{"compound": "Fe2OF3", "space_group": "Amm2", "method": "r2SCAN+U and HSE06", "remark": "signs depend on the cell's orientation", "e15 component of the piezoelectric stress tensor [C m⁻²]": -0.75, "e24 component of the piezoelectric stress tensor [C m⁻²]": -0.02, "e31 component of the piezoelectric stress tensor [C m⁻²]": -0.52, "e32 component of the piezoelectric stress tensor [C m⁻²]": 0.10, "e33 component of the piezoelectric stress tensor [C m⁻²]": 0.18}
{"compound": "TlMnP3O9", "space_group": "Pnma", "method": "HSE06 hybrid DFT", "electronic contribution to the dielectric constant": 2.57, "refraction index": 1.60, "birefringence magnitude": 0.028, "R (below Eg)": 0.054, "electronic polarizability αe [Å³ per formula unit]": 17.5}